Calculated properties

* ZnGe(BO3)2 [R-3, rhombohedral]: r2SCAN meta-GGA ρ_calc 4.86 g/cm3, energy relative to competing phases 29 meV/atom, atomisation energy per atom 5.64 eV per atom
* In9Se8 [P-6m2, hexagonal]: r2SCAN+rVV10 ρ_calc 4.95 g/cm3, energy relative to competing phases 90 meV/atom, atomisation energy per atom 3.20 eV per atom, total DOS at the Fermi energy 0.27 per eV per atom
* LaBiSb [Cmcm]: r2SCAN+D4 ρ_calc 7.83 g/cm3, energy relative to competing phases 120 meV/atom, total DOS at the Fermi energy 0.49 per eV per atom
* GdMg11AlSi11O36 [Pm, monoclinic]: r2SCAN meta-GGA ρ_calc 4.42 g/cm3, energy relative to competing phases 259 meV/atom, atomisation energy per atom 5.86 eV per atom